Calculations on quaternary Heusler AlCoFeTa with r2SCAN meta-GGA yield an electronic density of states N(E$_F$) with SO coupling of 0.26 per eV per atom and an E$_{coh}$ with spin-orbit coupling of 5.47 eV/atom. Calculations on B$_6$ReSc$_2$ (No. 55) with r2SCAN meta-GGA yield an electronic density of states N(E$_F$) with SO coupling of 0.20 per eV per atom. With r2SCAN meta-GGA, we obtain for Sc$_6$Sn$_2$Zn (No. 189) an electronic density of states N(E$_F$) with SO coupling of 0.55 per eV per atom. With r2SCAN meta-GGA, we obtain for Th4Pd10In21 (C2/m) an electronic density of states N(E$_F$) with SO coupling of 0.29 per eV per atom. Calculations on Ba$_3$Cu$_2$HgO$_{10}$SrTl$_2$ (No. 107) with r2SCAN meta-GGA yield an electronic density of states N(E$_F$) with SO coupling of 0.06 per eV per atom. With r2SCAN meta-GGA, we obtain for Au$_4$CuPd$_5$ (No. 123) an electronic density of states N(E$_F$) with SO coupling of 0.52 per eV per atom. Calculations on SnZn$_3$ (No. 2) with r2SCAN meta-GGA yield an electronic density of states N(E$_F$) with SO coupling of 0.25 per eV per atom. Calculations on Zr3TaN4 (R-3m) with r2SCAN meta-GGA yield an electronic density of states N(E$_F$) with SO coupling of 0.34 per eV per atom and an E$_{coh}$ with spin-orbit coupling of 7.13 eV/atom. Calculations on CoGdH$_2$Sn (No. 194) with r2SCAN meta-GGA yield an electronic density of states N(E$_F$) with SO coupling of 0.42 per eV per atom. With r2SCAN meta-GGA, we obtain for Ir$_2$PdRh (No. 166) an electronic density of states N(E$_F$) with SO coupling of 1.24 per eV per atom. Calculations on IrLa$_6$Ru (No. 148) with r2SCAN meta-GGA yield an electronic density of states N(E$_F$) with SO coupling of 0.89 per eV per atom and an E$_{coh}$ with spin-orbit coupling of 4.79 eV/atom. With r2SCAN meta-GGA, we obtain for Ir$_3$Sc$_4$Zn (No. 166) an electronic density of states N(E$_F$) with SO coupling of 0.29 per eV per atom and an E$_{coh}$ with spin-orbit coupling of 5.54 eV/atom.